First-principles data

crystal, space group, system, functional, DOS near EF (about ±0.4 eV) [states/eV per atom]
YMgGe, I4/mmm, "Sb replacing Ge, substitution level 1/10", DFT-r2SCAN, 0.302